First-principles data

V26HfN27 [No. 187] was studied in r2SCAN, where its density equals 6.70 g/cm³, its energy above competing phases equals 37 meV/atom, its cohesive energy equals 6.09 eV/atom and its states at Fermi level equals 0.20 per eV per atom.
Hf2GeSeS4 [No. 11] was studied in r2SCAN, where its energy of formation equals -1.41 eV per atom.
Al5Zn2Mo [No. 143] was studied in r2SCAN, where its density equals 5.00 g/cm³, its energy above competing phases equals 39 meV/atom, its cohesive energy equals 3.48 eV/atom and its states at Fermi level equals 0.24 per eV per atom.
Within r2SCAN, a (102) slab of Al6Mg8Sr2KCsSi2N16 [No. 10] is found to have an ionization potential of 2.68 eV.
Within r2SCAN, Zr5Li2O2 [No. 160] is found to have a density of 5.82 g/cm³, an energy above competing phases of 130 meV/atom, a cohesive energy of 5.35 eV/atom and a states at Fermi level of 0.39 per eV per atom.
Within r²SCAN+rVV10, Sc3Mg2S5 [No. 139] is found to have an energy of formation of -1.96 eV per atom.
Within r2SCAN, NiAs-type RhTe is found to have a bulk modulus of 135 GPa.
Zr2U3C5 [No. 12] was studied in r2SCAN, where its net moment equals 0.00 μB per atom.
Ti15Gd15CaSiO48 [No. 1] was studied in r²SCAN+U, where its net moment equals 1.12 μB per atom.
Within r2SCAN, the (01-11) surface of AlZrTe2 [P-3m1] is found to have a surface energy of 0.07 J/m².
Within r²SCAN+rVV10, a (201) slab of As2O5 [No. 92] is found to have a surface energy of 1.00 J/m².
Mo6MgO12 [No. 148] was studied in HSE06, where its calculated band gap equals 1.63 eV.
The (01-18) surface of CaHfZr2C2N2 [R3m] was studied in r2SCAN, where its adsorption energy of whole NH3 in r2SCAN equals -0.76 eV.
Within RPBE, a (001) slab of Pd3Ni18Ta7 [No. 11] is found to have an adsorption energy of C by RPBE of 3.57 eV, an adsorption energy of O by RPBE of -0.57 eV and an adsorption energy of C less that of O by RPBE of 4.14 eV.
Within PBEsol, ReHf [No. 221] is found to have a calculated band gap of 0.00 eV.
Within r²SCAN+rVV10, Sr2LaIn5As6 [P3m1] is found to have a net moment of 0.00 μB per atom.
Within r2SCAN, Ca3ZnO4 [P-1] is found to have a density of 3.88 g/cm³ and a cohesive energy of 5.15 eV/atom.
Within HSE06, Mg2CaAsP [No. 11] is found to have a calculated least direct gap of 2.00 eV.
Within r2SCAN, GdAl3 [Pm-3m] is found to have an energy of formation of -0.42 eV per atom.
LuCsO2 [No. 194] was studied in DD-r²SCANH with spin-orbit coupling, where its excess of the least direct gap over the band gap by DD-r2SCANH equals 0.42 eV.
Within r²SCAN+rVV10, a (0001) slab of 4H(a)-TaSe2 is found to have a surface energy of 0.19 J/m².
Within HSE06, CuAu-ordered AlGaN2 is found to have an energy of formation of -1.02 eV per atom.
AgBOS [No. 4] was studied in r²SCAN+rVV10, where its net moment equals 0.00 μB per atom.
Within r²SCAN+rVV10, Y3NdS6 [No. 11] is found to have a shear modulus of 47 GPa and a Young's modulus of 119 GPa.
Within r2SCAN, Pt3Al [I4/mcm] is found to have a volume of 14.8 Å³ per atom.
Within HSE06, Li2AgGaSiS5 [P21] is found to have a calculated band gap of 3.32 eV.
Within r2SCAN, NaTa2N3 [P-3m1] is found to have a density of 10.29 g/cm³, an energy above competing phases of 96 meV/atom, a cohesive energy of 6.33 eV/atom and a states at Fermi level of 0.15 per eV per atom.
LiMg6Zn3Be3ScS14 [Pm] was studied in r2SCAN, where its bulk modulus equals 74 GPa.
Cu2Si2O5 [No. 14] was studied in r²SCAN+U+rVV10, where its shear modulus equals 27 GPa and its Young's modulus equals 62 GPa.
A neutral Nb vacancy in PdNbAs8 [No. 163] was studied in r²SCAN+rVV10, where its change of the net moment by a vacancy equals -0.58 μB.
An isolated Ga solute atom in ThSi2-type YSi2 was studied in r2SCAN, where its heat of solution of Ga equals -0.41 eV, its heat of solution of Ga at saturation equals -0.14 eV, its change of volume by one atom of Ga equals 1.8 Å³ and its excess of the heat at saturation over that from the element equals 0.27 eV.
Zr3CeC2N2 [No. 166] was studied in r2SCAN (remark: the magnetic order is undecided), where its largest atomic moment equals 0.44 μB, its magnetisation equals 0.00 T, its size of the spin polarisation at Fermi level equals 0.00 % and its lead of parallel spins over the best other order equals -3 meV per magnetic atom.